Computed values

| Formula | Method | Remark | Activation barrier from the adsorbed reactant [eV] |
|---|---|---|---|
| reaction TaCp(CO)2* → TaCp(CO)* + CO* on Si-terminated TaSi2(10-12) | rev-vdW-DF2 | this method missed its lab check; the surface itself rearranges; the barrier may be too low, as DFT didn't follow the whole path | 0.60 |